LDA run on rhombohedral CaMgSe₂ (R3̄m) finished: ΔH_f = -1.69 eV atom⁻¹
r2SCAN run on tetragonal LiBaGaSb₂ (I4̄m2) (remark: doubtful: the gap is so narrow that the bands may be crossed or inverted) finished: computed bandgap energy = 0.13 eV
HSE06 run on MnFeAl2 (P4/mmm), +2% biaxial strain in the (100) plane finished: volume per atom = 13.9 Å³ per atom
r2SCAN+D4 run on monoclinic CuAgB₂S₂Se₂ (C2) finished: ΔH_f = -0.28 eV atom⁻¹